1. HfF4(100) with one added HfF4 unit, reaction Hf(HCOO)* + 3 F* → HfF3(HCOO)(g) at the added Hf atom (originally bonded to 6 F), surface unit cell of 1.52 nm²: r²SCAN+rVV10 (remark: not checked against measurements) E_des of the etch product 2.83 eV
2. gas-phase dissociation MoOCl(OMe)⁺ → MoO(OMe) + Cl⁺: ωB97M-V//ωB97X-D3(BJ) (remark: not checked against measurements) E_diss at 0 K 9.03 eV
3. amorphous SiO2 with 4.1×10¹⁴ OH/cm², reaction SiMe3(NHSiMe3) → hmds* + H* (by N-H scission, opening one of the surface's Si-O bonds; SiMe3(NHSiMe3) = hexamethyldisilazane), surface cell area 1.45 nm², p = 10 Pa: transition-state theory on ωB97M-V//r²SCAN+rVV10 (remark: r2SCAN+rVV10 missed its lab check on sticking probabilities; one patch of a glass that a learned potential made; the adsorbed and transition states count from slightly different forms of the surface; the slab has a lower form; with estimated vibrations) common logarithm of the forward reaction rate coefficient (per second, from the adsorbed state) at 250 °C -0.8
4. cleavage of oxygen from surface-bound MoOBr, with MoBr and O both staying adsorbed, on Mo3Si(110) terminated by silicon: harmonic transition-state theory on r²SCAN+rVV10//rev-vdW-DF2 (remark: the same calculation in rev-vdW-DF2 missed its lab check on barriers) log10(k_1/s⁻¹), forward step, T = 200 °C 2.6, log10(k_1/s⁻¹), forward step, T = 300 °C 4.5, log10(k_1/s⁻¹), forward step, T = 400 °C 5.8, log10 of the reverse reaction rate per site in s⁻¹ at unit coverages and 300 °C 8.0
5. F in place of one Pd atom 2.3 Å below the Pd(111) surface: rev-vdW-DF2 (remark: this method missed its lab check on pure metals) substitution energy of F for Pd (F referenced to gas-phase HF minus ½ H2, Pd to solid Pd) 2.71 eV, segregation energy E_seg with respect to the same type of site at a depth of 4.5 Å (negative if this site is favoured) 0.00 eV
6. HfZrO4 (space group Cmmm), Ge on Zr's site: r²SCAN with HSE06 band edges highest stable defect charge state 1 e, minimum stable charge q_min -2 e
7. the gas-phase dissociation BMe(NH3) → BMe + NH3: PBE0-D3(BJ)//ωB97X-D3(BJ) (remark: not checked against measurements) 0 K bond dissociation energy 0.49 eV
8. wurtzite gallium nitride (space group No. 186), vacancy–silicon complex (Vac_N–Si_Ga), total magnetic moment 1 μB for q = +3 and 0 μB for q = +2, metastable configuration at q = +2: HISS + one-dimensional multiphonon theory with HSE06 coupling (remark: one charge is never the lowest (negative U); the pair isn't bound at some charges; other routes probably dominate; the repulsion is overstated; such values missed their lab check badly, and real capture can be far faster) direct multiphonon hole capture cross-section at 300 K, charge state +2 4.9e-21 cm²